Calculated properties

According to r2SCAN ΔSCF on r2SCAN+rVV10 geometries, a Ti atom (in C4H12N2Ti; bonded to 2 N, and to 3 W of the surface) of the adsorbed product of the step Ti(NMe2)3* → Ti(NMe2)2* + NMe2* (earlier: Ti(NMe2)4 dissociates at its bond to NMe2) on pristine tungsten (110) substrate (surface coverage 0.88 nm⁻²) (remark: its lab check passed, but had no case like this; its calibration, in a metal, may not carry over; the product may have lower forms; less sure for a transition metal in a compound) has a BE(Ti 2p3/2) relative to the Fermi edge with single-line experimental calibration of 454.05 eV.
According to rev-vdW-DF2, the reaction HCOOH* → COOH* + H* on Ru(0001) precovered with 5.9 CH3 per nm² (1.02 nm² cell) (remark: this method missed its lab check on clean surfaces' barriers; any barrier to entering the layer is left out) has an ETS − E(gas-phase reactant) of -0.29 eV.
According to r2SCAN+rVV10 on rev-vdW-DF2 geometries, an ordered monolayer of the alcohol C12H26O (R-OH → RO* + ½ H2, R = dodecyl) on pristine (111) facet of Rh (remark: this kind of calculation missed its lab check) has a surface coverage that minimizes the energy per molecule (out of 4.02, 4.6 and 5.36) of 4.02 molecules/nm².
According to transition-state theory on r2SCAN on r2SCAN+rVV10 geometries, one triplet O2 molecule in amorphous HfAl2O5 (remark: not checked against measurements; a learned potential made the glass; the search can miss sites where the gas takes an electron or reacts; for the intact gas, which may also react with the glass; uncertain by an order of magnitude or more; a real film may be far more permeable; in some cells the gas is partly an ion, which semilocal DFT favours, or the barrier is only a lower bound for its path, or a lower path may be missing, or some of the gas's spin passes to the glass, or one of the path's saddles is unconfirmed, so the barrier may be too low, or what the saddle joins is unconfirmed, or the top is approximate, as no saddle converged, or another electronic state may be lower) has a 5-cell median of log₁₀ permeability at 25 °C in the dilute limit, with permeability in mol·m/(m²·s·Pa) of -80.7, a 5-cell median of log₁₀ permeability at 200 °C in the dilute limit, with permeability in mol·m/(m²·s·Pa) of -56.7 and a 5-cell median of log₁₀ permeability at 400 °C in the dilute limit, with permeability in mol·m/(m²·s·Pa) of -44.5.
According to G0W0@ωB97X-D3(BJ)//ωB97X-D3(BJ), gaseous Sc(SMe)3 (name: tris(methanethiolato)scandium) (remark: not checked against measurements) has a binding energy of occupied level 1 counted down from the HOMO, degenerate levels counted once of 9.1 eV, a binding energy of occupied level 2 counted down from the HOMO, degenerate levels counted once of 9.6 eV, a binding energy of occupied level 3 counted down from the HOMO, degenerate levels counted once of 9.8 eV, a binding energy of occupied level 4 counted down from the HOMO, degenerate levels counted once of 10.1 eV, a binding energy of occupied level 5 counted down from the HOMO, degenerate levels counted once of 12.5 eV and a binding energy of occupied level 6 counted down from the HOMO, degenerate levels counted once of 12.9 eV.
At the HISS level, nitrogen substituting for oxygen in amorphous gallium zinc oxide with Ga:Zn = 1:1 (in place of an O atom that had three Ga neighbors at 1.85, 1.86 and 1.87 Å, Fermi level at the bottom of the conduction band, with 1/2 N2 and 1/2 O2 as references) (remark: a learned potential made the glass; not checked against measurements, and a related check on crystals missed; a single hole may be bound too weakly; one site in one model) shows a defect formation energy E^f[X^q] for q = 0 of 4.87 eV.
At the LAK with a full core hole on r2SCAN geometries level, an O atom (neighbours In at 2.08 Å (which has 5 O), In at 2.12 Å (6 O), In at 2.15 Å (6 O), In at 2.18 Å (6 O)) in amorphous phase of In-Ga-Zn-O with 3:2:1 cation stoichiometry (defect-free quenched configuration #8, spectral broadening 1 eV, measured ZnO peak used as the energy calibration standard) (remark: not checked against measurements; a learned potential made the glass) shows an O K-edge absorption cross section at the 1st of 4 peaks of 0.90 Mb, a X-ray absorption cross-section σ at the 2nd of 4 O K-edge peaks of 0.81 Mb, a peak absorption cross section σ_peak at the oxygen K edge (3rd peak out of 4) of 0.82 Mb and an O K-edge NEXAFS peak height (absolute cross section, 4th of 4 peaks) of 0.46 Mb.
According to BEEF-vdW on rev-vdW-DF2 geometries, an ordered monolayer of the phosphonic acid C6H2F5O3P (R-PO(OH)2 → RPO3H* + ½ H2, R = pentafluorophenyl) on pristine (110) facet of Mo (grafting density 3.58 molecules/nm², 2 per simulation cell) (remark: this kind of calculation missed its lab check; such changes were mostly too negative) has a ΔWF upon coating of -0.61 eV.
At the DFT-HSE06 level, F on O's site next to Ti on Hf's site in monoclinic HfO2 in P21/c (charge 0, spin 1/2, on the O site with 3 Hf at a mean 2.08 Å, about C1 symmetry, nucleus: O with 1 Ti at 2.00 Å and 2 Hf at 2.04 to 2.11 Å, 2.0 Å from the atom with the most spin) shows a Fermi contact hyperfine coupling a_iso of ¹⁷O of 4.63 MHz, a ¹⁷O anisotropic HFCC A_aniso (A∥ = A_iso + 2A_aniso) of -1.14 MHz, a ¹⁷O quadrupole coupling constant of -1.00 MHz, a nuclear quadrupole coupling asymmetry η of 0.59, an atomic spin population (Voronoi partitioning) of 0.005 electrons and a PAW-sphere s spin population of the atom of -0.001 electrons.
At the TASK on r2SCAN geometries level, MgZnO2 (Pmc21) with W on 12.5% of the Zn sites (2.6×10²¹ cm⁻³) (ordered alloy, periodic array of neutral dopants, at the undoped r2SCAN lattice, site symmetry m, no spin-orbit coupling) (remark: not checked against measurements; the host is distorted throughout the cell; another form is close in energy, and other methods may prefer it; the valence band edge is ill-defined) shows a band centre of the minority-spin W d states in the conduction band above the VBM of 5.71 eV, a minimum energy of the minority-spin W d band within the conduction band, measured from the valence-band edge of 4.93 eV, a top of the spin-minority W d states lying in the conduction band relative to the valence band maximum of 6.22 eV, a filling fraction of the minority-spin W d level resonant with the conduction band of 0.0 % and a W-projected weight of the minority-spin W d level within the conduction band of 63 %.
At the HISS + transition-state theory with r2SCAN prefactors level, H interstitial in amorphous In-Sn-O (In:Sn = 9:1) (mean of the values at the individual sites) (remark: a learned potential made the glass; not checked against measurements; in r2SCAN it would probably ionise first at some sites; a larger cell would probably lower r2SCAN's barrier at some sites) shows a log₁₀ Γ (Γ in s⁻¹), minimum-barrier H hop between metal sites, charge -1, T = 100 °C of 2.5, a log₁₀ Γ (Γ in s⁻¹), minimum-barrier H hop between metal sites, charge -1, T = 250 °C of 5.5 and a log₁₀ Γ (Γ in s⁻¹), minimum-barrier H hop between metal sites, charge -1, T = 400 °C of 7.1.
At the r2SCAN+rVV10 level, the reaction Si-CH3 + HBr → Si-Br + CH4 of one molecule with one Si-CH3 bond in methyl-terminated OSG (SiCOH) with Me/Si = 1.0 (Si22C22O33H66 cell) (cleavage product of one typical scissile bond (1.84 Å), from attack at Si bearing 3 O and 1 C, leaving-group C attached to 3 H and 1 Si at 109°, 112° and 112° to the original bond) (remark: the glass is a bond-switching model) shows a Bader effective charge of the Si being attacked of 3.15 e and an AIM charge on the bromine atom from the reactant molecule of -0.71 e.
At the DFT-r2SCAN level, an O atom (bonded to 3 In and 1 Zn; 3.67 Å from the defect) at interstitial H (charge +1; as a hydroxyl; nearest metals In at 2.4 Å, In at 2.4 Å, Ga at 2.4 Å, Zn at 2.6 Å and Zn at 3.2 Å) in amorphous phase of In-Ga-Zn-O with 3:1:2 cation stoichiometry (remark: not checked against measurements; a learned potential made the glass; without the cell's charged background, about 0.2 eV higher per unit of positive charge; with the core hole its sign may differ) shows an initial-state O 1s core-level binding energy shift relative to the O average in the defect-free film of -0.10 eV and an initial-state O 1s core-level binding energy shift relative to the same atom in the defect-free structure of 0.10 eV.
At the r2SCAN+rVV10 level, the reaction SnH2* → SnH* + H* (decomposition of an adsorbed fragment; the group's H moves to a surface Ge atom that is bonded to its site) bridging neighbouring atoms of two dimers in one row (Ge and Ge) on otherwise unpassivated Ge(001)-(2×1) (2.56 nm² supercell) (remark: not checked against measurements; a state with two lone dangling bonds may have a lower, spin-polarized form; the surface rearranged as it relaxed) shows a reaction energy (negative = exothermic) of -0.85 eV.
At the LAK on r2SCAN geometries level, an O atom (neighbours Ga at 1.80 Å (which has 3 O), Ga at 1.91 Å (4 O), Zn at 1.96 Å (4 O); 4.36 Å from the defect) at an O vacancy holding one H (charge 0; as H on metal; the missing O was bonded to 2 In and 2 Zn; nearest metals In at 2.0 Å, Zn at 2.2 Å, Zn at 2.2 Å, In at 2.2 Å and Ga at 2.7 Å) in low-density amorphous InGaZnO4 (5.24 g/cm³) (remark: a learned potential made the glass; it may ionize in a larger cell; this form is never the stable one in HSE06) shows an integrated s spin density within the atom's PAW sphere of 0.006 electrons and a p contribution to the atom's net spin in its projector augmented-wave (PAW) sphere of 0.075 electrons.
At the detailed balance with unit sticking on rev-vdW-DF2 level, Al(CH3)Cl2 on the (001) face of Al/Cu-terminated η2-CuAl in the b < c < a setting (remark: this method missed its lab check on binding energies) shows a log10 of the rate constant for desorption in s⁻¹ at 200 °C of -3.8, a log10 of the rate constant for desorption in s⁻¹ at 300 °C of -0.2 and a log10 of the rate constant for desorption in s⁻¹ at 400 °C of 2.3.
According to r2SCAN on HSE06 geometries, a Ca_{Zr} center in baddeleyite (ZrO2) (charge -1, spin 1/2, about C1 symmetry, nucleus: Zr with 7 O at 2.05 to 2.26 Å, 4.77 Å from the atom with the most spin) (remark: this charge is never the stable one) has a quadrupolar coupling constant of ⁹¹Zr of -26.0 MHz and an atomic spin population (Voronoi partitioning) of 0.001 electrons.
At the r2SCAN + one-dimensional multiphonon theory with HSE06 coupling level, a C_{O} center in alpha-Al2O3 in R-3c (total spin moment of 1 μB in the +1 charge state and 2 μB in the 0 charge state) (remark: one charge is never the lowest (negative U); a lower electronic state was found; one vibration describes it poorly; from an extrapolated curve; such values missed their lab check badly, and real capture can be far faster) shows a direct multiphonon-emission cross section for conduction-band electron capture at 300 K, q = +1 of 1.9e-14 cm².
According to rev-vdW-DF2, the decomposition of surface-bound Si2H6 to surface-bound SiH3SiH2 and H on Ir(211) with 12.8 coadsorbed F atoms per nm² (supercell area of 1.09 nm²) (remark: this method missed its lab check on clean surfaces' barriers; the layer rearranges into a higher form than its reference, and a lower one may exist; a pose with a barely broken bond is lower; an adsorbed state may be short-lived; it may split as it lands; the barrier may be too low, as DFT didn't follow the whole path; an earlier saddle may be higher) has an activation energy (Ea) relative to the adsorbed reactant state of 0.23 eV.
At the transition-state theory on r2SCAN+rVV10 level, the reaction Si-O + CH3OH → Si-OCH3 + H-O of one molecule with one Si-O bond in amorphous Zn2SiO4 (at one 1.62 Å bond picked as typical, with the attacked Si bonded to 4 O, and the leaving O to 1 Si and 2 Zn at angles of 120° and 141° to the bond) (remark: not checked against measurements; a learned potential made the glass; other bonds change too; includes the molecule's move from another atom, where it may react more easily; rough, as the saddle's unstable mode wasn't resolved; leaves out any barrier to the bond's final parting; no tunnelling or back reaction) shows a log10(A/s⁻¹) at 25 °C (ZPE term included in A) of 13.4, a log10(A/s⁻¹) at 400 °C (ZPE term included in A) of 13.1 and a log10(A/s⁻¹) at 900 °C (ZPE term included in A) of 13.0.
According to r2SCAN+rVV10, 2D Ge2SSe (SnS prototype), top Ge+S, bottom Ge+Se (with the off-centring along the diagonal, lattice relaxed independently) (remark: not checked against measurements; the gap closes away from the polar form, so it's sensitive to the k-mesh) has an E_tot w.r.t. the polar form of 121.79 meV per 4-atom cell.
According to HSE06 on r2SCAN+rVV10 geometries, Zn0.67Mg0.33O, layered hexagonal, buckling suppressed by constraint, La dopant on 12.5% and compensating V_cation on 6.25% of cation sites (zero external stress, random alloy modelled by one Zn23Mg16La6O48 SQS) (remark: not checked against measurements) has a valence band offset relative to the wurtzite phase (anion-aligned) of 0.07 eV and a ΔEc relative to wurtzite (anion-aligned) of 0.01 eV.
According to DFT-r2SCAN, an O atom (neighbours Ga at 1.98 Å (which has 4 O), In at 2.05 Å (4 O), In at 2.06 Å (5 O), Zn at 2.11 Å (4 O); 1.87 Å from the defect) at an O vacancy (charge +2; the missing O was bonded to 3 In and 1 Zn; nearest metals Zn at 2.1 Å, In at 2.3 Å, In at 2.4 Å, In at 2.6 Å and Ga at 3.8 Å) in amorphous In-Ga-Zn oxide (In:Ga:Zn = 3:1:1) (remark: not checked against measurements; a learned potential made the glass; without the cell's charged background, about 0.2 eV higher per unit of positive charge; with the core hole its sign may differ) has an initial-state O 1s core-level binding energy shift relative to the O average in the defect-free film of 1.45 eV and an initial-state O 1s core-level binding energy shift relative to the same atom in the defect-free structure of 1.23 eV.
According to r2SCAN on HSE06 geometries, the Ca_{Al}–Sc_{Al} complex in wurtzite AlN (charge 0, spin 1/2, about C1 symmetry, nucleus: N with 4 Al at 1.86 to 1.90 Å, 2.79 Å from the atom with the most spin) has a ¹⁴N NQCC of 0.10 MHz and an atomic spin population (Voronoi partitioning) of 0.059 electrons.